First-principles data

| compound | space group | case | theory | remark | result |
|---|---|---|---|---|---|
| vacuum-separated ZrO₂ (001) slab containing 3 cation planes and constructed from the non-centrosymmetric orthorhombic structure (space group Pca2_1) | - | polar axis c, 1×2 cell, with 1 × (O²⁻ added on the positive face and O²⁻ taken off on the negative face) per 53 Å² cell | LDA on r²SCAN+rVV10 geometries | not checked against measurements | energy of the crystal that it was cut from relative to the bulk monoclinic (P21/c) phase 40.1 meV per cation |
| gas-phase fragmentation of precursor ion C₃F₃⁺ to product ion CF₂⁺ and neutral C₂F | - | parent molecule: trifluoropropargyl radical | ωB97M-V//ωB97X-D3(BJ) | not checked against measurements | dissociation energy at 0 K 7.30 eV |
| the aqueous oxidation of the Si-Si bond of SiHF2-SiH3 (a cluster model of silicon) by peracetic acid | - | 3 further explicit waters, etchant at 1 mol/L, multistep oxidation | B3LYP-D4/C-PCM | this method missed its lab check | Gibbs energy rise at 25 °C (between the two points that set ωB97M-V's barrier) 37.9 kJ/mol |
| pair of neutral Kr and Xe atoms in vacuum | - | lowest electronic state found, spin-unrestricted | scalar-relativistic r²SCAN | - | expectation value of S² (2.2 Å apart) 0.00; expectation value of S² (2.4 Å apart) 0.00; expectation value of S² (2.6 Å apart) 0.00; expectation value of S² (2.8 Å apart) 0.00; expectation value of S² (3 Å apart) 0.00; expectation value of S² (3.25 Å apart) 0.00 |
| bare ruthenium(0001) versus amorphous SiO₂, OH coverage 4.1 nm⁻² | - | initial uptake of bis(diethylamino)silane with no inhibitor, precursor at 10 Pa | transition-state theory on r²SCAN+rVV10 (no better than guessing on published processes) | this method missed its lab check on sticking probabilities; first steps on ideal surfaces, not a film's selectivity; one patch of a glass that a learned potential made; the reference surface relaxed to a lower form; the slab has a lower form; this approach missed its lab check on selectivity; uptake on Ru(0001) may be too high | log10 of the uptake rate on Ru(0001) over that on SiO2 (150 °C) 0.3; log10 of the uptake rate on Ru(0001) over that on SiO2 (250 °C) 1.5; log10 of the uptake rate on Ru(0001) over that on SiO2 (350 °C) 2.6 |
| amorphous TiO₂ with 4.1 OH/nm² | - | H2 adsorbed on a full inhibitor layer of ethanol (bound by EtOH + OH* → C2H5O* + H2O; 4.1 per nm²), 1.46 nm² cell, gas at 10 Pa | transition-state theory on rev-vdW-DF2//r²SCAN+rVV10 | r2SCAN+rVV10 missed its lab check on layers' densities and losses; one patch of a glass that a learned potential made | log10 of the equilibrium fractional coverage by the intact molecule, ignoring reactions (250 °C) -7.6 |
| P42/nmc HfO₂ containing 12.5 cation% Gd, 6.25 cation% Ge and compensating vacancies on 3.12% of O sites | - | stress-free, one quasi-random Hf26Gd4Ge2O62 cell | r²SCAN+rVV10 | the tetragonal cell is distorted, and is tetragonal only on average | density 9.943 g/cm³; effective polar phonon frequency 232 cm-1 |
| zinc-blende GeSi | F-43m | C on Ge's site, ordered model, neutral, 1e20 defects/cm³ | PBEsol (partly with r²SCAN force constants) + T-matrix and Boltzmann transport | the same calculation in r2SCAN missed its lab check; the real, disordered material conducts heat much less well | mean phonon-defect scattering rate (0.5 THz) 0.0097 ns⁻¹; mean phonon-defect scattering rate (1 THz) 0.16 ns⁻¹; mean phonon-defect scattering rate (1.5 THz) 0.97 ns⁻¹; mean phonon-defect scattering rate (2 THz) 5.1 ns⁻¹; mean phonon-defect scattering rate (3 THz) 68 ns⁻¹; mean phonon-defect scattering rate (4 THz) 89 ns⁻¹ |
| amorphous 2:1:2 indium-gallium-zinc oxide | - | O atom (neighbours Zn at 1.92 Å (which has 4 O), Zn at 1.94 Å (4 O), In at 2.01 Å (4 O); 3.12 Å from the defect) at an O vacancy (charge +2; the missing O was bonded to 3 In; nearest metals In at 2.5 Å, In at 2.5 Å, In at 2.5 Å, In at 3.3 Å and Zn at 3.4 Å), 1 eV broadening, energy scale calibrated to ZnO's measured peak | r²SCAN with half a core hole | not checked against measurements; a learned potential made the glass; includes a lasting rearrangement of the glass | peak cross-section of the O K-edge absorption (the only peak) 1.04 Mb |
| gas-phase dissociative ionization e⁻ + V(NEtMe) → V⁺ + NEtMe + 2 e⁻ | - | - | B2GP-PLYP-D3(BJ)//ωB97X-D3(BJ) | not checked against measurements | thermochemical threshold energy at 0 K 9.45 eV |
| brookite TiO2 with 1 Al for Ti and 1 Ta for Ti in 16 formula units | - | lowest arrangement found, stress-free | r²SCAN+rVV10 | this method missed its lab check; these methods wrongly put other TiO2 phases below rutile; the brookite cell's phonons weren't tested | energy relative to the rutile phase -5.6 meV per formula unit |
| cyclo[CH(O)CH₂CH₂CHCHCH₂CH₂CH]* + O* → cyclo[CCH₂CH₂CH(O)CHCH₂CH₂CH]* + OH* on Rh(111) | - | - | harmonic transition-state theory on optB88-vdW//rev-vdW-DF2 | the same calculation in rev-vdW-DF2 missed its lab check on barriers | log10 of the forward rate constant in s⁻¹ (200 °C, per site at unit coverages) 2.8; log10 of the forward rate constant in s⁻¹ (300 °C, per site at unit coverages) 4.7; log10 of the forward rate constant in s⁻¹ (400 °C, per site at unit coverages) 6.0; log10 of the backward rate constant in s⁻¹ (300 °C, per site at unit coverages) 3.4 |